Calculated properties

| Crystal | Symmetry | Case | Method | Remark | Result |
|---|---|---|---|---|---|
| HgSn3SbAs | P21/m | (100) surface, 8.7 Å film | HSE06 | - | electronic DOS in a window of about ±0.2 eV centered on the Fermi energy 0.308 states/eV per atom |
| La₃CSb(101̄0) surface | P6₃/mmc | film thickness 18.1 Å | HISS | - | electronic DOS in a window of about ±0.2 eV centered on the Fermi energy 0.833 states/eV per atom |
| MgCoGe(100) surface | P4/nmm | film thickness 9.6 Å | HSE06 | - | electronic DOS in a window of about ±0.2 eV centered on the Fermi energy 0.547 states/eV per atom |
| Sc₂HfIr₃(110) surface | P4/mmm | film thickness 6.6 Å | vdW-DF-cx | doubtful | electronic DOS in a window of about ±0.2 eV centered on the Fermi energy 0.664 states/eV per atom |
| RhPd | P3m1 | - | PBEsol | - | electronic DOS in a window of about ±0.2 eV centered on the Fermi energy 1.708 states/eV per atom; average vF 2.780 10⁵ m/s |
| Zr₃O₂ | - | (101̄1)-cut slab, thickness of about 12 Å, with substitution of the outermost Zr by Hf | OFR2 | - | electronic DOS in a window of about ±0.2 eV centered on the Fermi energy 0.537 states/eV per atom |
| Nb₄VRu(101) surface | P4/mmm | film thickness 9.0 Å | HSE06 | - | electronic DOS in a window of about ±0.2 eV centered on the Fermi energy 0.655 states/eV per atom |
| YRhPO(100) surface | P4/nmm | film thickness 5.9 Å | r2SCAN | - | electronic DOS in a window of about ±0.2 eV centered on the Fermi energy 0.466 states/eV per atom |
| RhPtNiAl₃ | P4mm | - | r2SCAN | - | electronic DOS in a window of about ±0.2 eV centered on the Fermi energy 0.345 states/eV per atom |
| AuAsTe | Cm | - | PBEsol | - | electronic DOS in a window of about ±0.2 eV centered on the Fermi energy 0.311 states/eV per atom; average vF 7.141 10⁵ m/s |
| Pd₂Ni | Immm | - | r2SCAN | - | electronic DOS in a window of about ±0.2 eV centered on the Fermi energy 1.148 states/eV per atom; average vF 3.055 10⁵ m/s; near-EF spin polarization -78.38 %; maximum atom-resolved spin moment 1.054 μ_B |
| MgPtIn | - | (110) film, about 11 Å thick | HSE06 | - | electronic DOS in a window of about ±0.2 eV centered on the Fermi energy 0.423 states/eV per atom |
| Sc3RhAu2 | P4/mmm | - | PBEsol | doubtful | electronic DOS in a window of about ±0.2 eV centered on the Fermi energy 0.769 states/eV per atom |
| BaMgCu2 | P63/mmc | (10-10) surface, 7.8 Å film | HSE12 | doubtful | electronic DOS in a window of about ±0.2 eV centered on the Fermi energy 0.380 states/eV per atom |
| SrCa₂Zn₂(100) surface | Cmmm | film thickness 8.8 Å | r2SCAN | doubtful | electronic DOS in a window of about ±0.2 eV centered on the Fermi energy 0.868 states/eV per atom |
| TmSb | Fm3̄m | - | r2SCAN | - | electronic DOS in a window of about ±0.2 eV centered on the Fermi energy 3.413 states/eV per atom; average vF 0.998 10⁵ m/s; near-EF spin polarization -87.82 %; maximum atom-resolved spin moment 1.555 μ_B |
| Y₂C electride(112̄0) surface | - | film thickness 10.7 Å | HSE06 | - | electronic DOS in a window of about ±0.2 eV centered on the Fermi energy 0.632 states/eV per atom |
| NbWMo2 | Immm | (100) surface, 7.9 Å film | HSE06 | - | electronic DOS in a window of about ±0.2 eV centered on the Fermi energy 0.633 states/eV per atom |
| FePt₂(001) surface | I4/mmm | film thickness 11.3 Å | HSE12s | - | electronic DOS in a window of about ±0.2 eV centered on the Fermi energy 0.372 states/eV per atom; near-EF spin polarization -24.62 %; maximum atom-resolved spin moment 3.621 μ_B |
| La₂ScGe₂(100) surface | P4/mbm | film thickness 11.2 Å | PBEsol | - | electronic DOS in a window of about ±0.2 eV centered on the Fermi energy 1.004 states/eV per atom |
| WNi3Zn2 | P4/mmm | (101) surface, 5.1 Å film | HSE06 | - | electronic DOS in a window of about ±0.2 eV centered on the Fermi energy 0.538 states/eV per atom |
| LaYCu₂Si₂ | P3̄m1 | - | HSE06 | - | electronic DOS in a window of about ±0.2 eV centered on the Fermi energy 0.244 states/eV per atom |
| SrY₄Rh₅(110) surface | P4/mmm | film thickness 7.2 Å | r2SCAN | doubtful | electronic DOS in a window of about ±0.2 eV centered on the Fermi energy 0.664 states/eV per atom |
| Hf4AlC2Te | P-6m2 | - | v2-sregTM | - | electronic DOS in a window of about ±0.2 eV centered on the Fermi energy 0.200 states/eV per atom |